Task: estimate the hybrid DFT (HSE06) result for the Lu self-interstitial in Lu3O6Sc in R-3.
Answer: charge-state transition level (−/0) referenced to the VBM 5.75 eV and charge-state transition level (−/0) under the CBM 0.20 eV

Task: estimate the hybrid DFT (HSE06) result for a Co dopant on a Te site in BBi3O9Te in P63.
Answer: charge-state transition level (4−/3−) referenced to the VBM 2.56 eV and charge-state transition level (4−/3−) under the CBM 1.47 eV

Q: What does hybrid DFT (HSE06) give for a Cl dopant on an O site in Mg2O8Ti3 in P63mc (6c lattice site at (0.16, 0.84, 0.27) in reduced coordinates) (remark: further charges may be stable)?
A: The charge-state transition level (0/+) referenced to the VBM is 3.81 eV and the charge-state transition level (0/+) under the CBM is 0.58 eV.

Task: estimate the r2SCAN with HSE06 band edges result for a H interstitial defect in Al2Cu2S3Te in C2.
Answer: charge-state transition level (0/+) referenced to the VBM 0.86 eV, charge-state transition level (0/+) under the CBM 1.52 eV, charge-state transition level (−/0) referenced to the VBM 1.21 eV and charge-state transition level (−/0) under the CBM 1.17 eV

Q: What does r2SCAN with HSE06 band edges give for the S self-interstitial in FHfKS2 in P21/m?
A: The charge-state transition level (0/2+) referenced to the VBM is 0.43 eV, the charge-state transition level (0/2+) under the CBM is 2.32 eV, the charge-state transition level (−/0) referenced to the VBM is 2.74 eV, the charge-state transition level (−/0) under the CBM is 0.01 eV, the charge-state transition level (2−/−) referenced to the VBM is 2.74 eV and the charge-state transition level (2−/−) under the CBM is 0.01 eV.

Task: estimate the DD-RSH-CAM result for a Si dopant on a N site in pyrite-type GeN2 in Pa-3.
Answer: charge-state transition level (−/0) referenced to the VBM 1.08 eV and charge-state transition level (−/0) under the CBM 3.02 eV

Task: estimate the hybrid DFT (HSE06) result for the O self-interstitial in Mg6O8Ti in Fm-3m.
Answer: charge-state transition level (−/0) referenced to the VBM 4.36 eV, charge-state transition level (−/0) under the CBM 1.11 eV, charge-state transition level (2−/−) referenced to the VBM 4.80 eV and charge-state transition level (2−/−) under the CBM 0.67 eV

Task: estimate the hybrid DFT (HSE06) result for B vacancy in Mg8B5N10I in Imma (site 8h at 0 0.11 0.1).
Answer: charge-state transition level (2+/3+) referenced to the VBM 0.48 eV, charge-state transition level (2+/3+) under the CBM 3.46 eV, charge-state transition level (+/2+) referenced to the VBM 2.27 eV, charge-state transition level (+/2+) under the CBM 1.66 eV, charge-state transition level (0/+) referenced to the VBM 2.58 eV and charge-state transition level (0/+) under the CBM 1.35 eV

Task: estimate the r2SCAN+rVV10 with HSE06 band edges result for a N dopant on an O site in O12S3Sn2 in P-1 (2i site at (0.31, 0.77, 0.03)).
Answer: charge-state transition level (0/+) referenced to the VBM 0.63 eV, charge-state transition level (0/+) under the CBM 3.99 eV, charge-state transition level (−/0) referenced to the VBM 1.33 eV and charge-state transition level (−/0) under the CBM 3.29 eV

Q: What does hybrid DFT (HSE06) give for Mn on Sc's site in Sc6WO12 in R-3 (remark: further charges may be stable)?
A: The charge-state transition level (+/2+) referenced to the VBM is 0.17 eV, the charge-state transition level (+/2+) under the CBM is 4.49 eV, the charge-state transition level (0/+) referenced to the VBM is 1.53 eV, the charge-state transition level (0/+) under the CBM is 3.13 eV, the charge-state transition level (−/0) referenced to the VBM is 2.94 eV and the charge-state transition level (−/0) under the CBM is 1.71 eV.

Task: estimate the DFT (r2SCAN) result for an In substitutional adjacent to an Au substitutional in c-silicon.
Answer: charge-state transition level (0/+) referenced to the VBM 0.11 eV, charge-state transition level (−/0) referenced to the VBM 0.49 eV and charge-state transition level (2−/−) referenced to the VBM 0.88 eV

Task: estimate the hybrid DFT (HSE06) result for P on C's site next to a vacancy of Si in 4H-SiC in P63mc (remark: P_C–v_Si(-1) can rearrange into a lower defect; P_C–v_Si can rearrange into a lower defect).
Answer: charge-state transition level (2−/−) referenced to the VBM 2.59 eV and charge-state transition level (2−/−) under the CBM 0.55 eV

Task: estimate the hybrid DFT (HSE06) result for Ba on Rb's site in RbYS2 in R-3m.
Answer: charge-state transition level (0/+) referenced to the VBM 3.20 eV and charge-state transition level (0/+) under the CBM 0.07 eV

Q: What does hybrid DFT (HSE06) give for a H interstitial defect in BeCuGaSe3 in Cm?
A: The charge-state transition level (−/+) referenced to the VBM is 0.70 eV and the charge-state transition level (−/+) under the CBM is 1.09 eV.

Task: estimate the r2SCAN with HSE06 band edges result for an Al dopant on a Ti site in O5S2Sm2Ti2 in I4/mmm (remark: 4f levels left out).
Answer: charge-state transition level (−/0) referenced to the VBM 0.01 eV and charge-state transition level (−/0) under the CBM 1.97 eV

Q: What does DFT (r2SCAN) give for a Hf-site vacancy adjacent to a Si-on-Hf antisite in hafnium silicate (HfSiO4) in I41/amd (remark: the host may rearrange around Si_Hf–v_Hf(+3); the host may rearrange around Si_Hf–v_Hf(+2))?
A: The charge-state transition level (2+/3+) referenced to the VBM is -0.30 eV.